Ag2CuSbSe4 in I-42m was studied in MACE-MPA-0 (machine-learned potential) (remark: without LO-TO splitting), where its highest phonon wavenumber at q = 0 (without LO–TO splitting) equals 189 1/cm.
Within HSE12s, the (100) surface of TaNi5 in C2/m (11.4 Å film) is found to have a near-Fermi-level density of states (DOS, window half-width ≈ 0.2 eV) of 0.382 states/eV per atom.
Zn substituting for Al (next to 4 Co and 4 Ti) in TiTaCo2Al4 in P4mm (12.5% Zn) was studied in GGA-PBEsol, where its near-Fermi-level density of states (DOS, window half-width ≈ 0.4 eV) equals 0.708 states/eV per atom.
The (110) surface of CsAuC2 in P4/mmm (13.4 Å film) was studied in GGA-PBEsol, where its ionization energy equals 4.52 eV.
A (010) slab of SrAgBiSe3 in P21/m (6.3 Å film) was studied in HISS+SOC, where its computed E_gap equals 1.25 eV.
A (101) slab of PdZnIn4 in P4/mmm (3.7 Å film) was studied in PET-OMat-S (machine-learned potential), where its surface energy equals 0.48 J m-2.
Within r2SCAN+rVV10, a neutral Ga-on-Ni antisite (Ga_Ni) in VNiGa in P63/mmc (36-atom cell) is found to have a near-Fermi-level density of states (DOS, window half-width ≈ 0.4 eV) of 0.969 states/eV per atom.
Within HSE06, a (010) slab of MnGa2O4 in C2/m (7.5 Å film) (remark: not the ground state) is found to have a computed E_gap of 2.41 eV.
A (100) slab of TiV2Mn in Immm (8.8 Å film) was studied in BEEF-vdW, where its net magnetization equals 0.31 μB per atom.
Co2PtNi in I4/mmm was studied in PET-OMat-S (machine-learned potential), where its Voigt–Reuss–Hill shear modulus equals 94.45 GPa, its Young's modulus E in the Hill approximation equals 238.1 GPa, its C11 equals 250.7 GPa, its C12 equals 148.3 GPa, its C13 equals 112.7 GPa and its C33 equals 245.4 GPa.
In the lab, Sn (I41/amd) shows a mean surface energy of 0.68 J/m² (solid at melting point). A (001) slab of bct Sn in I4/mmm (6.7 Å film) was studied in SevenNet-l3i5 (machine-learned potential), where its surface energy equals 0.14 J m-2.
Within GGA-PBEsol, Pb2SnSeTe2 in P1 is found to have a unit-cell edge length a of 4.441 Å, a length of lattice vector b of 7.679 Å and a unit-cell edge length c of 11.75 Å.